| Crystal | Symmetry | System | Functional | Remark | Substitution energy [eV] |
|---|---|---|---|---|---|
| fergusonite NbLaO4 | - | Y_La, on 1 of 4 sublattice sites | LDA | doubtful: it includes the strain energy of another functional's geometry | -0.2 |
| SnZrCl6 | R-3 | Al substituting for Sn, 1 in 4 | LAK | doubtful: it includes the strain energy of another functional's geometry | -0.2 |
| Zn4Cu3Pt | Pmma, no. 51 | Al_Zn (site 2 of 2), on 1 of 16 sublattice sites | r2SCAN+SOC | doubtful: it includes the strain energy of another functional's geometry | -0.5 |
| Al3In4As7 | Imm2, no. 44 | Ge_As (next to 3 Al and 1 In), on 1 of 14 sublattice sites | r²SCAN | - | 1.9 |
| Pb3NiY5 | P63/mcm, no. 193 | Co_Ni, on 1 of 4 sublattice sites | r2SCAN+rVV10 | - | 0.8 |
| Ag3BiSe4 | Pmn21 | As substituting for Se (site 1 of 3), 1 in 16 | HSE06 | doubtful: it includes the strain energy of another functional's geometry | 1.6 |
| Cr2Ti | Fd-3m, no. 227 | Cd_Ti, on 1 of 8 sublattice sites | r²SCAN | - | 2.1 |
| tetragonal TiSrO3 | - | Ba_Sr, on 1 of 8 sublattice sites | MACE-MPA-0+D3(BJ) (machine-learned potential) | - | 0.5 |
| In9Rh2Ba | P6/mmm, no. 191 | Cd_In (10-fold site), on 1 of 18 sublattice sites | r2SCAN+SOC | doubtful: it includes the strain energy of another functional's geometry | 0.1 |
| SrPt2B | P3212 | P substituting for B, 1 in 9 | r²SCAN | - | -1.5 |
| alpha-Si3N4 | - | Re_Si (site 1 of 2), on 1 of 12 sublattice sites | PBEsol | - | 5.8 |
| Zn5FeSc6 | C2/m, no. 12 | Y_Sc (next to 1 Fe, 6 Sc and 7 Zn), on 1 of 12 sublattice sites | r²SCAN | - | 0.3 |
| Hf2ZrVS8 | P2/m | P substituting for S (next to 2 Hf and 1 V), 1 in 16 | PET-OMat-S (machine-learned potential) | doubtful: it includes the strain energy of another functional's geometry | 1.6 |
| WSSe | P-6m2, no. 187 | I_S, on 1 of 8 sublattice sites | r2SCAN+D3(BJ) | - | 2.5 |
| Ni2GaO4 | I41/amd | Fe substituting for Ga, 1 in 4 | r²SCAN | - | 1.4 |
| stannite-type ZnCu2GeS4 | - | Sc_Cu, on 1 of 8 sublattice sites | PET-OMat-S (machine-learned potential) | - | -1.3 |
| Al2Cu3NiHf2 | P3m1, no. 156 | W_Hf (14-fold site), on 1 of 8 sublattice sites | PBEsol | - | 2.2 |
| Al7Rh2Ru5 | P2/m, no. 10 | Co_Rh, on 1 of 4 sublattice sites | r2SCAN+rVV10 | doubtful: it includes the strain energy of another functional's geometry | 1.5 |
| SnGeTe2 | Cm | In substituting for Sn (site 3 of 4), 1 in 12 | r2SCAN+rVV10+SOC | doubtful: it includes the strain energy of another functional's geometry | -0.1 |
| β-Sr2SiO4 | - | Mg_Si, on 1 of 4 sublattice sites | PBEsol | - | 7.3 |
| Ga6NP2As3 | Pm | Zn substituting for Ga (site 6 of 6), 1 in 12 | MACE-MPA-0 (machine-learned potential) | - | 0.5 |
| YbCdGe | P31m | Hg substituting for Cd, 1 in 9 | r²SCAN | - | 0.1 |
| Al2Co3Mo3 | R32, no. 155 | Sn_Al, on 1 of 8 sublattice sites | r²SCAN | - | 1.2 |
| Fr4AuBr3 | Cmmm | Cu substituting for Au, 1 in 4 | HSE06 | - | 1.4 |
| antiperovskite AlY3C | - | Ga_Al, on 1 of 8 sublattice sites | PET-OMat-S (machine-learned potential) | - | -0.3 |
| GaMo4Se8 | I-4m2, no. 119 | S_Se (3-fold site), on 1 of 16 sublattice sites | SevenNet-l3i5 (machine-learned potential) | - | -0.4 |
| AlAs | - | Fe_Al, on 1 of 27 sublattice sites | PBEsol | - | 2.4 |
| ordered Mg0.625Zn0.375 | P63/mcm, no. 193 | Sn_Zn, on 1 of 12 sublattice sites | SevenNet-l3i5 (machine-learned potential) | - | -0.2 |
| Al4Ga3PAs6 | Cm, no. 8 | Ge_Ga (next to 2 As and 2 P), on 1 of 6 sublattice sites | r2SCAN+D3(BJ) | doubtful: it includes the strain energy of another functional's geometry | 1.7 |
| Cd5Zn2Se3Te4 | P1 | Li substituting for Cd (site 5 of 5), 1 in 10 | r2SCAN+SOC | doubtful: it includes the strain energy of another functional's geometry | -0.2 |
| ordered MgSe0.25Te0.75 | R3m, no. 160 | As_Se, on 1 of 4 sublattice sites | mBEEF | doubtful: it includes the strain energy of another functional's geometry | 2.7 |
| BiPd2Te3 | P-3m1, no. 164 | Mo_Bi, on 1 of 6 sublattice sites | SOGGA | - | 3.1 |